At the HSE06 level, MgInCrO<sub>4</sub> in P4<sub>1</sub>22 shows a calculated least direct gap of 3.44 eV.